Crystal, Symmetry, Case, Theory, Remark, Surface energy [J/m²]
(100)-oriented ordered CdSe0.8Te0.2 surface, "I-4, #82", 4.9 Å film, PET-OMat-S (machine-learned potential), -, 0.39
(111)-oriented Sc6Si2C surface, "Fm-3m, #225", 10.0 Å film, DFT (PBEsol), -, 1.34
(010)-oriented V5Ir surface, "Cmmm, #65", 6.2 Å film, DFT (PBEsol), -, 3.44
(110)-oriented ordered CaS0.8Se0.2 surface, "C2/m, #12", 7.6 Å film, MS1, doubtful: it includes the strain energy of another functional's geometry, 1.09
H2V2O5, C2/m, "(100) surface, 6.0 Å film", DFT (r2SCAN), -, 0.46
(311)-oriented Ra2Si surface, "Fm-3m, #225", 9.7 Å film, hybrid DFT (HSE06), doubtful: it includes the strain energy of another functional's geometry, 0.38
(001)-oriented TlTaSe3 surface, "Pnma, #62", 14.7 Å film, hybrid DFT (HSE06), -, 0.07
(010)-oriented AgSn2Se3 surface, "Immm, #71", 5.7 Å film, DFT (r2SCAN), -, 0.21
(100)-oriented YCoSb2 surface, "P4/nmm, #129", 8.5 Å film, DFT (r2SCAN), -, 0.99
(11-20)-oriented LaAu2In surface, "P63/mmc, #194", 12.0 Å film, DFT (PBEsol), -, 0.98
(11-20)-oriented In4N3As surface, "P3m1, #156", 9.2 Å film, DFT (PBEsol), -, 0.71
(10-10)-oriented Ba3Se2Po surface, "P-3m1, #164", 12.3 Å film, PET-MAD-S 1.6+D3(BJ) (machine-learned potential), -, 0.94
(110)-oriented TiMnCoGe surface, "F-43m, #216", 6.1 Å film, rev-vdW-DF2, doubtful: it includes the strain energy of another functional's geometry, 2.30
(110)-oriented ScSeS surface, "P-1, #2", 11.5 Å film, HISS, doubtful: it includes the strain energy of another functional's geometry, 0.62
(11-20)-oriented ScInS2 surface, "R-3m, #166", 7.4 Å film, DFT (r2SCAN), -, 0.63
(110)-oriented VFe2Pt3 surface, "P4/mmm, #123", 7.6 Å film, DFT (PBEsol), doubtful, 2.69
(100)-oriented LaAgOSe surface, "P4/nmm, #129", 10.2 Å film, r²SCAN+D3(BJ)-ATM, -, 1.06
(110)-oriented Co2PtCu2 surface, "Immm, #71", 8.4 Å film, DFT (r2SCAN), -, 1.59
(100)-oriented BaAg2SiS2Te2 surface, "C2, #5", 7.1 Å film, DFT (PBEsol), -, 0.24
InGa4N2As3, R3m, "(11-20) surface, 5.6 Å film", N12, doubtful: it includes the strain energy of another functional's geometry, 0.26
(100)-oriented Ti4NbN4 surface, "I4/m, #87", 10.0 Å film, DFT (PBEsol), -, 2.52
(11-20)-oriented TlMnSbI6 surface, "P312, #149", 15.0 Å film, DFT (PBEsol), -, 0.14
(11-20)-oriented ordered CaAuAs0.5Sb0.5 surface, "P3m1, #156", 9.0 Å film, DFT (PBEsol), -, 0.70
(10-10)-oriented PtAu surface, "P63/mmc, #194", 12.1 Å film, EAM (force field), -, 1.41